r2SCAN+rVV10 run on glassy Hf₀.₄₆La₀.₃₉Zr₀.₁₅O₁.₈ (remark: a learned potential made the glass) finished: ρ = 7.526 g/cm3, tensile modulus = 115.842 GPa, avg. CN of cations = 6.586, avg. bond length = 2.275 Å, E_form = -3.760 eV atom⁻¹
hybrid DFT (HSE06) run on glassy O-Sc (40 at.% Sc, balance O), aluminum at the scandium position, arithmetic mean over sites (remark: this method missed its lab check; a learned potential made the glass; only 1 of 6 sites gave a value) finished: vertical charge transition level above the VBM, charge +1 to 0 = 2.45 eV, vertical trap depth below the conduction band edge for q = +1 → 0 = 3.07 eV, vertical charge transition level above the VBM, charge -1 to 0 = 2.82 eV, vertical trap depth below the conduction band edge for q = -1 → 0 = 2.69 eV
r2SCAN+rVV10 run on amorphous Zn67Ge25Ga8 oxide (remark: a learned potential made the glass) finished: constant-volume specific heat (harmonic approximation, 500 K) = 0.580 J g⁻¹ K⁻¹, constant-volume specific heat (harmonic approximation, 600 K) = 0.598 J g⁻¹ K⁻¹
a learned potential run on glassy silicon titanium oxynitride (Ti/(Si+Ti) = 0.07, N/(N+O) = 0.23) finished: ρ = 2.503 g/cm3, atom density = 73.441 atoms/nm³, cation coordination number (average) = 4.031
DFT (r2SCAN) run on glassy silicon strontium boron oxynitride (Sr/(Si+Sr+B) = 0.25, B/(Si+Sr+B) = 0.13, N/(N+O) = 0.39) (remark: a learned potential made the glass) finished: dielectric constant κ (static) = 8.771
r2SCAN+rVV10 run on glassy Si₀.₄₁B₀.₃₄Ca₀.₂₅O₁.₅₈ (remark: a learned potential made the glass) finished: average B Born effective charge Z* = 2.16 e, average Ca Born effective charge Z* = 2.35 e, average O Born effective charge Z* = -1.65 e, average Si Born effective charge Z* = 3.15 e
r2SCAN+rVV10 run on an amorphous solid of 27.4% PbO, 3.9% Bi2O3, 68.7% SiO2 by moles (remark: a learned potential made the glass) finished: Cahill minimum lattice thermal conductivity at 300 K = 0.65 W/mK, high-temperature minimum thermal conductivity (Cahill model) = 0.68 W/mK, longitudinal elastic wave speed = 3.53 km/s, shear wave velocity = 2.06 km/s
r2SCAN+rVV10 run on glassy Ge₀.₃Sb₀.₁₅Te₀.₁₈Se₀.₃₇ (remark: a learned potential made the glass; this method failed its lab check; its conductivities tend to be low) finished: Allen–Feldman thermal conductivity κAF at T = 600 K = 0.164 W/mK
DFT (r2SCAN) run on amorphous Co76Si13Sc11 (remark: a learned potential made the glass) finished: ρ = 7.31 g/cm3
hybrid DFT (HSE06) run on glassy O-Zr-Al (18.2 at.% Zr and 18.2 at.% Al, balance O), bromine interstitial defect, arithmetic mean over sites (remark: this method missed its lab check; a learned potential made the glass) finished: vertical charge transition level above the VBM, charge +1 to 0 = 4.70 eV, vertical trap depth below the conduction band edge for q = +1 → 0 = 0.65 eV, vertical charge transition level above the VBM, charge 0 to -1 = 3.37 eV, vertical trap depth below the conduction band edge for q = 0 → -1 = 1.91 eV
r2SCAN+rVV10 run on glassy Ge₀.₂₂Si₀.₂Sb₀.₂₈Te₀.₃ (remark: a learned potential made the glass) finished: constant-volume specific heat (harmonic approximation, 500 K) = 0.259 J g⁻¹ K⁻¹, constant-volume specific heat (harmonic approximation, 600 K) = 0.261 J g⁻¹ K⁻¹
DFT (r2SCAN) run on melt-quenched amorphous Cu₀.₃₁Zr₀.₂₇Zn₀.₂₆Si₀.₁₆ (remark: a learned potential made the glass; some cells are partly ordered) finished: resistivity ρ at 300 K (Kubo-Greenwood) = 204 uOhm cm
r2SCAN+rVV10 run on glassy Si₀.₆₆Mg₀.₃₄O₁.₆₆ (remark: a learned potential made the glass) finished: constant-volume specific heat (harmonic approximation, 100 K) = 0.271 J g⁻¹ K⁻¹, constant-volume specific heat (harmonic approximation, 150 K) = 0.438 J g⁻¹ K⁻¹, constant-volume specific heat (harmonic approximation, 200 K) = 0.576 J g⁻¹ K⁻¹, constant-volume specific heat (harmonic approximation, 250 K) = 0.689 J g⁻¹ K⁻¹, constant-volume specific heat (harmonic approximation, 300 K) = 0.780 J g⁻¹ K⁻¹, constant-volume specific heat (harmonic approximation, 400 K) = 0.915 J g⁻¹ K⁻¹
DFT (r2SCAN) run on amorphous Si50Al38B12 oxynitride with 32% N (remark: a learned potential made the glass) finished: dielectric constant κ (static) = 6.574
r2SCAN+rVV10 run on glassy hafnium zirconium lanthanum oxynitride (Zr/(Hf+Zr+La) = 0.36, La/(Hf+Zr+La) = 0.25, N/(N+O) = 0.06) (remark: a learned potential made the glass) finished: constant-volume specific heat (harmonic approximation, 500 K) = 0.384 J g⁻¹ K⁻¹, constant-volume specific heat (harmonic approximation, 600 K) = 0.395 J g⁻¹ K⁻¹
r2SCAN+rVV10 run on glassy hafnium lanthanum oxynitride (La/(Hf+La) = 0.4, N/(N+O) = 0.17) (remark: a learned potential made the glass; this method failed its lab check; its conductivities tend to be low) finished: thermal conductivity at 300 K from Allen-Feldman theory = 0.766 W/mK, Dth at 300 K = 0.332 mm²/s